DFT results

We ran ωB97M-V//ωB97X-D3(BJ) on the gas-phase dissociation TaF4(OiPr) → TaF3(OiPr) + F (remark: not checked against measurements) and found that its ΔE_diss(0 K) is 6.05 eV.

We ran one-shot HSE06 on r²SCAN+rVV10 orbitals and geometries on a slab model of the orthorhombic Pca21 Hf0.5Zr0.5O2 (111) surface (free-standing, 5 cation layers) (c is the polar axis, cation planes alternate between Hf and Zr, per 1×2 cell of 91 Å²: 3 × F⁻ addition on the positive surface, 3 × O-to-F exchange on the negative surface) (remark: not checked against measurements; includes the effect of the field from its faces' net charge) and found that its slab excess energy over the bulk crystal and isolated HF and H2O at 0 K, divided by the combined area of both faces is 0.628 J/m^2, its E_rel w.r.t. bulk monoclinic P21/c, HF(g) and H2O(g) at 0 K is 243.9 meV per cation and its reaction energy ΔEr of the bare film with HF, releasing H2O, per pair of charges placed on the faces (negative if exothermic) is -2.522 eV.

When the gas-phase ion-pair formation e⁻ + SiF2(OiPr) → SiF(OiPr)⁺ + F⁻ + e⁻ is calculated with PBE0-D3(BJ)//ωB97X-D3(BJ) (remark: not checked against measurements), the thermodynamic threshold (T = 0 K) is 10.34 eV.

When gold substituting for tungsten in 2H-tungsten(IV) selenide is calculated with r²SCAN+rVV10 with HSE06 band edges, the most positive stable charge state is 1 e.

We ran B2GP-PLYP-D3(BJ)//ωB97X-D3(BJ) on the gas-phase dissociative electron attachment e⁻ + SiCl3(OSiMe3) → SiCl3⁻ + OSiMe3 (remark: not checked against measurements) and found that its thermodynamic threshold (T = 0 K) is 3.09 eV.

When gaseous Hf(NMe2)3(OH) (name: tris(dimethylamido)(hydroxo)hafnium) is calculated with ωB97M-V without VV10//ωB97X-D3(BJ), the μ is 0.48 D.

When a Zn atom (neighbours O at 1.89, 1.93 and 2.14 Å; H at 1.67 Å; nearest metal Zn at 2.80 Å; 1.67 Å from the defect) at an O vacancy holding one H (charge -1; as H on metal; the missing O was bonded to 1 In and 2 Zn; nearest metals Zn at 1.2 Å, In at 1.9 Å, Zn at 2.1 Å, Ga at 3.1 Å and Zn at 3.7 Å) in a-InGaZnO4 (low density, 5.53 g/cc) is calculated with HSE06 ΔSCF on r²SCAN geometries (remark: not checked against measurements; a learned potential made the glass; metals trap two of the electrons, and in HSE06 such forms are almost never as stable as charge +1; includes a lasting rearrangement of the glass; without the cell's charged background, about 0.2 eV higher per unit of positive charge), the zinc 2p core-level binding energy minus its mean value in the film without defects is 0.14 eV.

When trimethyl(pyrrolidino)silane adsorbed on Ru(0001), with a full layer of H in fcc hollows (molecularly adsorbed at 0.99 per nm²) is calculated with r²SCAN+rVV10 (remark: not checked against measurements), the Ead (negative values indicate attraction to the surface) is -0.80 eV.

We ran RPBE//rev-vdW-DF2 on SiClI adsorbed on Ru/Si-terminated CsCl-type RuSi(110) (remark: the same calculation in rev-vdW-DF2 missed its lab check) and found that its E_form using HCl, SiH4, HI and H2 gases as references is -1.86 eV.

We ran optB88-vdW//r²SCAN+rVV10 on the reaction Mo(CO)6 → Mo(CO)5* + CO at a full inhibitor layer of bis(dimethylamino)dimethylsilane (bound by SiMe2(NMe2)2 + H* → SiC4H12N* + C2H7N; 1.8 per nm²) on a-Al2O3 (7.2 OH/nm²) (A = 1.11 nm² per cell) (remark: not checked against measurements; one patch of a glass that a learned potential made; the slab has a lower form) and found that its TS energy relative to separated reactants is 0.82 eV, its ETS − EIS, with the adsorbed state as initial state (IS) is 1.53 eV, its ΔE_rxn (separated reactants → adsorbed products) is 0.19 eV and its ΔE_rxn (separated reactants → separated products) is 0.51 eV.

When S at the Σ3 (111)[1-10] symmetric tilt grain boundary in bcc Mo (number of solute atoms per unit GB area = 1.45 nm⁻²) is calculated with RPBE (remark: the same calculation in r2SCAN missed its lab check), the most negative segregation energy among the sites, from the most stable site in bulk Mo (negative = attractive) is -2.00 eV.

We ran r²SCAN-D4//ωB97X-D3(BJ) on H atom loss from gaseous HfHF3 to form HfF3 (remark: not checked against measurements) and found that its ΔE_diss(0 K) is 3.29 eV.